Task: estimate the a model fitted to full electron-phonon transport (PBEsol, on bands fitted to HSE06's) result for rhombohedral aluminum carbide.
Answer: peak power factor with electrons 51 μW/(cm K²)

Task: estimate the a model fitted to full electron-phonon transport (PBEsol, on bands fitted to HSE06's) result for BeAl₂C₂ [#122] (carriers: electrons).
Answer: peak power factor with electrons 34 μW/(cm K²)